With rev-vdW-DF2, we obtain for K6O2S (P-31m, no. 162) (external pressure of 6 GPa) a lowest optical phonon at the zone centre (negative if imaginary) of -120.8 cm⁻¹.

Calculations on AlLa2Y (P4/mmm) (on the lattice of MgLa2Y) with HSE yield a lowest optical phonon at the zone centre (negative if imaginary) of -33.87 cm⁻¹.

With r²SCAN, we obtain for Zn6ZrO8 (Fm-3m, no. 225) a lowest optical phonon at the zone centre (negative if imaginary) of 43.65 cm⁻¹, a mean electronic relative permittivity of 4.578, a long-wavelength refractive index (mean over directions) of 2.140 and a birefringence (extraordinary less ordinary index) of 0.000.

Calculations on ZrS2 (R-3m, no. 166) (external pressure of 2 GPa) with PET-OMAD-S+D3(BJ) (machine-learned potential) yield a lowest optical phonon at the zone centre (negative if imaginary) of 173.6 cm⁻¹.

Calculations on SnSi5 (I-4m2) with PET-OMAD-S (machine-learned potential) yield a lowest optical phonon at the zone centre (negative if imaginary) of 75.36 cm⁻¹, a mean lattice thermal conductivity at 300 K of 30.05 W/(m K), a lattice thermal conductivity across the c axis at 300 K of 35.49 W/(m K) and a mean lattice thermal conductivity at 300 K with a single isotope of each element of 32.04 W/(m K).

With HISS, we obtain for L12 Ni3Sn (Pm-3m, no. 221) (+0.8% [001] uniaxial strain) a lowest optical phonon at the zone centre (negative if imaginary) of 145.1 cm⁻¹.

Calculations on Cu2SnS3 (Cc) (+1% uniaxial strain along [001]) with MACE-MPA-0+D3(BJ) (machine-learned potential) yield a lowest optical phonon at the zone centre (negative if imaginary) of 54.66 cm⁻¹.

With GGA-PBEsol, we obtain for ordered In2Sb0.5P0.5Bi (I-4, no. 82) a lowest optical phonon at the zone centre (negative if imaginary) of 28.28 cm⁻¹.

Calculations on Hf2CuNi3Al2 (P-4m2) with PET-OMat-S (machine-learned potential) yield a lowest optical phonon at the zone centre (negative if imaginary) of 50.27 cm⁻¹.

Calculations on Al3BN4 (P-43m, no. 215) (external pressure of 3 GPa) with r²SCAN yield a lowest optical phonon at the zone centre (negative if imaginary) of 350.8 cm⁻¹, a mean electronic relative permittivity of 4.471, a long-wavelength refractive index (mean over directions) of 2.115 and a birefringence (extraordinary less ordinary index) of 0.000.

With DFT-LDA, we obtain for V3Cu (Cmmm) (at 10 GPa) a lowest optical phonon at the zone centre (negative if imaginary) of 107.4 cm⁻¹.

Calculations on MgZr3N (Pm-3m, no. 221) with MACE-MPA-0 (machine-learned potential) yield a lowest optical phonon at the zone centre (negative if imaginary) of 138.0 cm⁻¹.

With r²SCAN, we obtain for CaCo2O6 (P-31m, no. 162) (in the CaIr2O6 lattice) a lowest optical phonon at the zone centre (negative if imaginary) of -436.6 cm⁻¹.

With GGA-PBEsol, we obtain for YScV2O8 (I-4) a lowest optical phonon at the zone centre (negative if imaginary) of 155.8 cm⁻¹, a mean electronic relative permittivity of 5.601, a long-wavelength refractive index (mean over directions) of 2.367 and a birefringence (extraordinary less ordinary index) of -0.135.

Calculations on ordered Ga0.75Al0.25As (Cm, no. 8) (in the Ga3AlP4 lattice) with r²SCAN yield a lowest optical phonon at the zone centre (negative if imaginary) of 39.56 cm⁻¹.

With HSE, we obtain for tetragonal LaVO4 (I41/amd) a lowest optical phonon at the zone centre (negative if imaginary) of 97.44 cm⁻¹.

With BEEF-vdW, we obtain for B19 TiPd (Pmma, no. 51) a lowest optical phonon at the zone centre (negative if imaginary) of 72.37 cm⁻¹.

With PET-OMAD-S (machine-learned potential), we obtain for YScAlN3 (P3m1, no. 156) a lowest optical phonon at the zone centre (negative if imaginary) of 143.0 cm⁻¹.

Calculations on α-cristobalite SiO2 (P4_12_12, no. 92) ((100) plane strained biaxially by -1%) with r²SCAN yield a lowest optical phonon at the zone centre (negative if imaginary) of 59.48 cm⁻¹.

With r²SCAN, we obtain for Ni3Ge (P6_3/mmc, no. 194) (+1.2% [1-100] uniaxial strain) a lowest optical phonon at the zone centre (negative if imaginary) of 40.13 cm⁻¹.

With r²SCAN, we obtain for LaAu2Sn2 (P2_1/m, no. 11) a lowest optical phonon at the zone centre (negative if imaginary) of 26.48 cm⁻¹.

Calculations on Hf2Mo (Cmcm, no. 63) with r²SCAN yield a lowest optical phonon at the zone centre (negative if imaginary) of 71.15 cm⁻¹.

Calculations on Ca2Mg2AsTe2Cl (Imm2) with r²SCAN yield a lowest optical phonon at the zone centre (negative if imaginary) of -115.2 cm⁻¹, a mean electronic relative permittivity of 6.209 and a long-wavelength refractive index (mean over directions) of 2.492.

Calculations on AuNiO2 (P6_3/mmc, no. 194) with HSE yield a lowest optical phonon at the zone centre (negative if imaginary) of -753.7 cm⁻¹.